Calculated properties

At the LDA level, AgNO3 (R-3c) (remark: doubtful: it includes the strain energy of another functional's geometry) shows an energy difference ΔE with respect to the R3c phase of 0.020 meV/atom.